Simulation summary

With rev-vdW-DF2, we obtain for H₂ adsorbed on Ir(111) with a precoverage of 1.9 CH₂CHCH₂ nm⁻² (lateral cell area: 1.03 nm²) (remark: this method missed its lab check on clean surfaces) a binding energy to the surface (negative if bound) of -0.08 eV and a weakening of adsorption relative to the clean surface (positive if weaker) of -0.03 eV.
With LC-ωPBE-D3(BJ)/SMD//B3LYP-D4, we obtain for H₃O⁺-assisted hydrolysis of GeCl₂(OH)–OGeH₃ (a cluster mimicking GeO₂) at the Ge–O bond in water (associative attack at 1 molar etchant, with 3 more water molecules included explicitly) (remark: this method missed its lab check) a Gibbs free energy of the reactant complex relative to the separated reactants at 25 °C of 32.0 kJ/mol, a Gibbs free energy of the first transition state (Ge-O bond formation) relative to the separated reactants at 25 °C of 56.1 kJ/mol, a ΔG for forming the first intermediate, an adduct, from the separate reactants at 25 °C of 56.2 kJ/mol, a ΔG(IM2) relative to isolated reactants (adduct, T = 25 °C) of 49.9 kJ/mol, a Gibbs free energy of the third intermediate (adduct) relative to the separated reactants at 25 °C of 46.0 kJ/mol and a ΔG‡ of TS4 (Ge–O bond scission) measured from the separated reactants at 25 °C of 62.5 kJ/mol.
With RPBE on rescaled r2SCAN geometries, we obtain for an unsupported (110) film with a thickness of 0.99 nm, made of tetragonal Al₂Cu [I4/mcm] (9-layer slab, Al-terminated on both sides, outermost Al–Al interlayer spacing 1.35 Å before relaxation, ordered O adlayer on the top surface at 4.9 atoms/nm²) (remark: this method missed its lab check on elements' work functions) a mean work function φ (upper and lower surfaces) of 4.80 eV.
With PBEsol + non-self-consistent spin-orbit coupling on rescaled r2SCAN geometries, we obtain for an unsupported (100) film with a thickness of 2.28 nm, made of cubic Rh [Fm-3m] (12 atomic layers thick, [001] transport direction, T = 300 K) (remark: not checked against measurements) a ballistic Landauer conductance per width of 52.4 G₀/nm, a ballistic electrical conductance divided by cross-section area of 1.79 ×10¹⁵ S/m², a conductance per unit cross section relative to bulk in the ballistic limit of 0.764 and a σ/σ_bulk in the constant relaxation time approximation with τ = τ_bulk of 0.570.
With HSE06 (partly with r2SCAN force constants) + T-matrix, we obtain for a Cl substitutional on C (Cl_C) in 3C-SiC (charge state +3) (remark: not checked against measurements; the defect's scattering is probably a little low; a weak resonance can come from the cell's size; from a small supercell, whose images affect the defect strongly) a phonon-scattering resonance frequency f_res of 6.6 THz.
With harmonic transition-state theory on rev-vdW-DF2, we obtain for the reaction Ru(CO)5* + O* → Ru(CO)4* + CO2* on Ru(0001) (remark: this method missed its lab check on barriers; only an estimate, as no saddle converged; a reactant or product has no intact minimum) a lg(k_rev/s⁻¹) at 300 °C, site-normalised, unit coverages of 2.4.
With rev-vdW-DF2, we obtain for HN(CH₃)₂* -> CH₃NHCH₂* + H* on δ-Ni₂Si(100) with Ni termination, in the b < a < c setting (remark: not checked against measurements) a reaction energy for separately adsorbed reactants and products of 0.52 eV.
With DFT-PBEsol, we obtain for wurtzite AlN with Mg on 16.7% of the cation sites and Ti on 16.7% of the cation sites (stress-free, one quasi-random Al32Mg8Ti8N48 cell) (remark: the same calculation in HSE06 missed its lab check) a computed bandgap (counting any defect levels) of 1.56 eV.